DFT results

formula, symmetry, functional, result
BiIrS3, R-3, HSE06, calculated direct gap Eg^dir 1.05 eV
tetragonal PtBe₂ intermetallic, P4/nmm, r2SCAN, volume per atom 10.4 A^3/atom